DFT results

| Formula | Theory | Remark | Ea (exchange mechanism, adatom with surface atom) [eV] |
|---|---|---|---|
| single Pt adatom on the Mo(100) surface | r2SCAN+rVV10 | this method missed its lab check on barriers; probably depends on the cell's size; the slab's magnetism may be an artefact | 1.099 |
| single Ru adatom on one layer of pseudomorphic Pd on Cu(100) | r2SCAN+rVV10 | not checked against measurements; the search for paths was incomplete; a lower site may have been missed; the adatom is metastable, as it's lower once it enters or rearranges the surface; the adatom is partly embedded, or the surface buckles under it; probably depends on the cell's size; the added element's arrangement is assumed | 0.442 |
| single Ta adatom on 3% biaxially tensile-strained Au(111) | DFT-PBEsol | not checked against measurements; the adatom is metastable, as it's lower once it enters or rearranges the surface | 0.090 |